Within rev-vdW-DF2//r2SCAN+rVV10, the reaction GeH4(g) + H* → GeH3* + H2(g) (exchange with a surface group; the molecule's Ge atom gives one of its own H atoms to the leaving group, and takes the surface's) at a surface Si atom that is rebonded to a step on H-covered Si(001)-2×1 with rebonded SB steps (4.73 nm² cell) (remark: not checked against measurements) is found to have an activation energy from the adsorbed state of 1.90 eV, an ETS relative to separated reactants of 1.69 eV, a barrier for the back reaction of the adsorbed products of 2.04 eV and an Ea,overall incl. desorption (largest energy increase from any state to a later one) of 1.90 eV.
Within HSE06-D3(BJ)//r2SCAN+rVV10, the reaction (O)2Hf(NEtMe)2* + H2O → (O)2Hf(NEtMe)(OH)* + HNEtMe (co-reactant's ligand exchange; following O-H* + Hf(NEtMe)4 → O-Hf(NEtMe)3* + HNEtMe and then O-H* + O-Hf(NEtMe)3* → (O)2Hf(NEtMe)2* + HNEtMe; the grafted Hf is bonded to two O of the surface) on amorphous SiO2 with 4.1 OH groups per square nanometer (A = 1.45 nm² per surface cell) (remark: r2SCAN+rVV10 missed its lab check on barriers; one patch of a glass that a learned potential made; the reference surface relaxed to a lower form) is found to have an activation energy from the adsorbed state of 0.21 eV, an ETS relative to separated reactants of -0.55 eV, a barrier for the back reaction of the adsorbed products of 0.74 eV and an Ea,overall incl. desorption (largest energy increase from any state to a later one) of 1.11 eV.